interstitial O near the SiO2/4H-SiC interfaces on both polar faces (model 3), 4.6 Å from interface 1 into the 4H-SiC, Si-face (0001) 4H-SiC in contact with SiO2, 1×C + 1×Si bonds for Q = 0, 3×Si bonds for Q = -2
functional: DFT (r2SCAN)
remark: one site in one model; a metastable level in HSE06; the same calculation in HSE06 missed its lab check
transition level above valence band of 4H-SiC (-1/-2): 1.72 eV

bare monoclinic HfO2(-111), Si atom (bonded to O and 3 C) of intact adsorbed SiMe3(OMe), coverage 0.76 per nm²
functional: r2SCAN ΔSCF on r2SCAN+rVV10 geometries
remark: its lab check passed, but had no case like this
core-level Si 2p3/2 binding energy (from the vacuum level of the adsorbate-free surface, calibrated to one measured line): 106.81 eV

tetragonal SiO2 in P42/mnm, No. 136, mode I cleavage on (100), tetragonal rutile structure, split between adjacent oxygen planes spaced 0.47 Å apart
functional: DFT (r2SCAN)
remark: not checked against measurements
relaxed work of separation (both faces together, in the 1×1 cell): 2.66 J/m²
rigid work of separation (both faces together, unrelaxed): 4.80 J/m²
peak traction (in rigid separation): 43.5 GPa
opening at the peak traction: 0.45 Å
rigid work of separation per broken bond: 1.67 eV

gas-phase reaction between BCl3 and GeH3 yielding BCl2 and GeH3Cl by abstraction
functional: transition-state theory with Eckart tunneling on ωB97M-V//ωB97X-D3(BJ)
log10 of the rate constant in cm³ molecule⁻¹ s⁻¹ (100 °C, high-pressure limit): -27.7
log10 of the rate constant in cm³ molecule⁻¹ s⁻¹ (200 °C, high-pressure limit): -24.6
log10 of the rate constant in cm³ molecule⁻¹ s⁻¹ (300 °C, high-pressure limit): -22.6
log10 of the rate constant in cm³ molecule⁻¹ s⁻¹ (400 °C, high-pressure limit): -21.2

5-atom Nb cluster on TiN(111) terminated by a complete NH layer at the positions of the next N layer, lowest-energy structure found, unreacted with the surface
functional: DFT-PBEsol
remark: the same calculation in r2SCAN+rVV10 missed its lab check; a much lower form may have been missed; a larger cell may hold a lower, longer shape; rests on an intact structure that is metastable against reacting with the surface; an idealized termination; the flat form isn't level
binding energy per atom against isolated adatoms (positive if bound): 0.20 eV
energy to detach one atom as an isolated adatom: -0.12 eV
energy per atom relative to the bulk metal: 1.76 eV
energy to split into adsorbed clusters of 3 and 2 atoms: -0.18 eV

amorphous InGaZnO4 with 6.9 OH per nm², gain peak (mostly the O-H stretch of OH bonded to Ga and In) in the infrared difference spectrum (after less before, reacting groups only, field normal to the surface, 20 cm-1 line width) of the step O-H* + O-HfCl3* → (O)2HfCl2* + HCl (earlier: HfCl4 binds at O-H and loses Cl as HCl), 1.2 nm² cell
functional: r2SCAN+rVV10
remark: not checked against measurements; one small patch, and a learned potential made the glass; the product may have lower forms
infrared intensity gained (per cell, as that of one line of the same height): 22 km/mol

wurtzite GaN in P63mc, No. 186, N-site F adjacent to Ga-site Be (F_N–Be_Ga), charge state -1
functional: DFT (r2SCAN)
remark: such values missed their lab check
initial-state N 1s binding-energy shift from the perfect crystal (mean over 2 atoms 2.0 Å from the defect's centre): -0.93 eV
initial-state N 1s binding-energy shift from the perfect crystal (one atom 2.3 Å from the defect's centre): -0.68 eV
initial-state N 1s binding-energy shift from the perfect crystal (one atom 2.9 Å from the defect's centre): -0.41 eV
initial-state N 1s binding-energy shift from the perfect crystal (mean over 2 atoms 3.8 Å from the defect's centre): -0.53 eV
initial-state N 1s binding-energy shift from the perfect crystal (mean over 2 atoms 4.6 Å from the defect's centre): -0.56 eV

non-crystalline Ga2O3, Ga atom (with a share of the trapped electrons; neighbours O at 1.95, 1.97 and 2.05 Å; nearest metal Ga at 2.46 Å; 1.43 Å from the defect) at an O vacancy (charge 0; the missing O was bonded to 3 Ga; nearest metals Ga at 1.4 Å, Ga at 1.5 Å, Ga at 2.8 Å, Ga at 3.2 Å and Ga at 3.3 Å)
functional: LAK ΔSCF on r2SCAN geometries
remark: not checked against measurements; a learned potential made the glass
core-level Ga 2p binding-energy shift (relative to its element's mean in the defect-free film): 0.05 eV